Compound; Symmetry; Functional; Magnetic moment per atom [μB per atom]
Cs2SnP2; Ibam, orthorhombic; r2SCAN+rVV10; 0.00